DFT results

Formula  Symmetry  System  Functional  Average isomer shift relative to Ir metal [mm/s]
Mn3FeIr12  P4/mmm  193Ir Mössbauer spectroscopy  r2SCAN  0.43
La6NiRhIr2  R3  193Ir Mössbauer spectroscopy  r2SCAN  3.45
Fe3RhIr6  P21/m  193Ir Mössbauer spectroscopy  r2SCAN  0.44
CrRh12Ir3  P4/mmm  193Ir Mössbauer spectroscopy  r2SCAN  0.68
MgNiIr2  Cm  193Ir Mössbauer spectroscopy  r2SCAN  0.64
La6Ir4Ag  Cmcm  193Ir Mössbauer spectrum  r2SCAN  3.51
ZrTa2Ir9  P4/mmm  193Ir Mössbauer spectroscopy  r2SCAN  0.53
Ir3GaAl2  P4/mmm  193Ir Mössbauer spectroscopy  r2SCAN  -0.79
CoRu3Ir12  P4/mmm  193Ir Mössbauer spectrum  r2SCAN  0.42
La2Ir4ZnGa3  P-4m2  193Ir Mössbauer spectroscopy  r2SCAN  0.54
LiCe2Ir4Si3  P-4m2  193Ir Mössbauer spectroscopy  r2SCAN  0.87
W5RuIr4  P4/mmm  193Ir Mössbauer spectrum  r2SCAN  0.76
Ru3Ir5  I-4m2  193Ir Mössbauer spectroscopy  r2SCAN  0.57
Ti2Ir5Ge  Pbam  193Ir Mössbauer spectroscopy  r2SCAN  0.24
La2Ir4AsP3  P-4m2  193Ir Mössbauer spectroscopy  r2SCAN  -0.35
BaIr5Si3  Cmcm  193Ir Mössbauer spectrum  r2SCAN  -0.11